| crystal | space group | functional | result |
|---|---|---|---|
| Bi3Sb2 | Cm | r2SCAN+rVV10 | compression modulus 36 GPa |
| PdBi2O4 | I4cm | DFT (r2SCAN) | plasma frequency 1.53 eV; Fermi-surface rms average of v_F 3.19 ×10⁵ m/s; ρ·λ 69.3 ×10⁻¹⁶ Ω m²; smallest principal plasma frequency 1.38 eV; plasma frequency along the direction where it is highest 1.79 eV; resistivity scaling figure of merit ρλ for the best axis 58.7 ×10⁻¹⁶ Ω m² |
| Sr6InCr(BO3)6 | R-3 | r2SCAN+U shifted to the HSE06 gap | n_∞ 1.74; high-frequency relative permittivity 3.01; index of refraction n for 589 nm light 1.75; Δn (long-wavelength limit) 0.020; double refraction for 589 nm light 0.022; Abbe no. 60 |
| SnGaCu | R-3m | DFT (r2SCAN) | optical dielectric constant (real part, 633 nm) -37; Im(ε) at 633 nm 42 |
| In2Pd8As | P4/mmm | DFT (r2SCAN) | DOS(E_F) 0.25 per eV per atom |
| Ge7Si9 | P1 | DFT (r2SCAN) | E above hull 8 meV per atom; energy of cohesion 4.31 eV atom⁻¹; crystal density 3.73 g/cm3 |
| CrZrB | P4/nmm | DFT (r2SCAN) | closest Cr–B contact distance 2.26 Å; closest Zr–B contact distance 2.54 Å |
| FeNi2Na2O6 | C2/m | r2SCAN+U | m_e* (DOS) 13 m0; conduction band effective density of states N_c at room temperature 1.2e+21 cm⁻³; E(next same-spin CB) − E(lowest CB) 0.05 eV; m_h* 12 m0; density-of-states mass m_d* for holes 12 m0; hole effective density of states (Nv) at room temperature 1.1e+21 cm⁻³ |
| Sn3Pt2NiLa3 | P-62m | DFT (r2SCAN) | bulk resistivity times mean free path along the axis where the product is largest 47.7 ×10⁻¹⁶ Ω m² |
| InLiKBr3 | P2_1/m | r2SCAN+rVV10 | electron effective mass m* 1.80 m0 |
| CuGdO2 | P6_3/mmc | DFT (r2SCAN) | m_e* (DOS) 2.3 m0; conduction band effective density of states N_c at room temperature 8.8e+19 cm⁻³; E(next same-spin CB) − E(lowest CB) 0.00 eV; m_h* 5.4 m0; density-of-states mass m_d* for holes 14 m0; hole effective density of states (Nv) at room temperature 1.4e+21 cm⁻³ |
| TiLa3O4Cl5 | Pnma | DFT (r2SCAN) | principal EFG component V_zz at the Ti site 2.75 ×10²¹ V/m²; η_Q(Ti) 0.41; Ti NQCC (absolute value) 16.5 MHz; highest Ti NQR frequency 3.47 MHz |
| KRhF4 | P21/c | DFT (r2SCAN) | m_e*[010] 2.6 m0; c-axis electron effective mass 3.0 m0 |
| NaMnF3 | R3c | hybrid DFT (HSE06) | theoretical minimum direct band gap 5.16 eV |
| PdHgRbBr5 | C2/c | r2SCAN+rVV10 | principal EFG component V_zz at the Rb site -1.71 ×10²¹ V/m²; η_Q(Rb) 0.09; Rb NQCC (absolute value) 5.51 MHz; highest Rb NQR frequency 2.76 MHz |
| In4Sc5La | P4/mmm | DFT (r2SCAN) | formation energy -0.42 eV atom⁻¹ |